| Compound | Space group | Method | Computed minimum vertical gap between the valence and conduction bands [eV] |
|---|---|---|---|
| Ag3(HSeO4)(SeO4) | #9 | HSE06 | 2.88 |